Simulation summary

1. an isolated pair of neutral B and Se atoms, lowest electronic state found, positive if the Se end is positive: scalar-relativistic r2SCAN dipole moment at R = 0.8 Å 1.28 D, dipole moment at R = 0.9 Å 1.38 D, dipole moment at R = 1 Å 1.09 D, dipole moment at R = 1.1 Å 0.85 D, dipole moment at R = 1.2 Å 0.67 D, dipole moment at R = 1.3 Å 0.49 D
2. gaseous PtBr3, name: platinum tribromide: ωB97M-V without VV10//ωB97X-D3(BJ) dipole moment 1.15 D
3. Mg + Mo system (two neutral atoms in free space), lowest state found, a positive value means Mo is the positive end of the dipole: scalar-relativistic r2SCAN dipole moment at R = 1.1 Å 0.36 D, dipole moment at R = 1.2 Å 0.47 D, dipole moment at R = 1.3 Å 0.73 D, dipole moment at R = 1.4 Å 0.92 D, dipole moment at R = 1.5 Å 1.02 D, dipole moment at R = 1.6 Å 0.89 D
4. Fe + Xe system (two neutral atoms in free space), lowest state found, a positive value means Xe is the positive end of the dipole: scalar-relativistic r2SCAN dipole moment at R = 2.2 Å 3.75 D, dipole moment at R = 2.4 Å 3.52 D, dipole moment at R = 2.6 Å 3.17 D, dipole moment at R = 2.8 Å 2.73 D, dipole moment at R = 3 Å 2.25 D, dipole moment at R = 3.25 Å 1.67 D